SnSi7C8 [R3m] (-1.5% axial strain along [0001] at fixed cross-section) was studied in GFN1-xTB (tight binding), where its calculated band-gap energy equals 1.70 eV.

Within r²SCAN+rVV10, Sc5Al3N8 [R-3m] (at p = 8 GPa) is found to have a calculated band-gap energy of 0.73 eV.

WMo3Te8 [Imm2] was studied in rVV10, where its first-shell W bond distance (max.) equals 2.769 Å.

MnSe [P6_3/mmc] ((10-10) plane strained biaxially by +0.5%) was studied in MACE-MPA-0 (machine-learned potential), where its lowest optical-branch frequency at the BZ center (negative for an imaginary mode) equals 105.2 cm^-1.

Within DFT (PBEsol), Tl3ScF6 [Fm-3m] is found to have a calculated band-gap energy of 3.15 eV.

CdZnSe2 [P3m1] was studied in DFT (PBE), where its mean atomic volume equals 26.5 Å³ per atom.

Within PBE+D3(BJ), HfSSe [P3m1] (ε_[1-100] = +0.75%, uniaxial) is found to have a mean atomic volume of 23.0 Å³ per atom.

Within DFT (PBE), YGa3N4 [Pm] is found to have a theoretical density of 5.524 g/cm3, an average nearest-neighbor distance ⟨dNN⟩ of 1.987 Å, a cell length a of 5.361 Å, a b-axis length of 3.366 Å, a length of lattice vector c of 5.900 Å and an interaxial angle β in the conventional cell of 90.62 °.

Within rigid-ion Morse (force field), brookite TiO2 [Pbca] (-1.2% biaxial strain in the (001) plane) is found to have an E_strain of 4.043 meV/atom and an avg. in-plane stress (+ = tension) of -4.905 GPa.

Within DFT (PBEsol), AlPb2PS6 [Fm-3m] is found to have a theoretical density of 5.635 g/cm3, an average nearest-neighbor distance ⟨dNN⟩ of 2.466 Å, a cell length a of 9.219 Å and an average distance from the Al site to its 6 nearest neighbors of 2.355 Å.

Within DFT (PBEsol), PbAs2O6 [P-31m] is found to have a Hill shear modulus of 58.61 GPa, a polycrystalline Young's modulus (Hill) of 152.0 GPa, a c11 of 272.0 GPa, a c12 of 113.2 GPa and a c13 of 67.23 GPa.

tetragonal SrSnO3 [I4/mcm] was studied in rigid-ion Morse (force field) (remark: without LO-TO splitting), where its highest-frequency Γ mode without LO–TO splitting equals 860 cm^-1.